Calculated properties

Nb<sub>2</sub>S (C2/m); r²SCAN; permittivity at 633 nm (ε1): 0.61; permittivity at 633 nm (ε2): 22